Simulation summary

An Ag_Zn center in Zn4SeS3 [P-43m] (atomically ordered alloy) was studied in DFT-HSE06, where its 0–0 transition energy for electron capture starting from charge state 0 equals 2.38 eV, its E_rel (e⁻ capture at q = 0) equals 0.25 eV, its mean phonon energy ħω for electron capture at q = 0 equals 30 meV, its lower limit of the Huang-Rhys parameter for electron capture at q = 0 equals 8.2, its classical barrier for nonradiative electron capture in the 0 charge state equals 4.56 eV and its PL peak position for radiative electron capture by the 0 charge state equals 2.13 eV.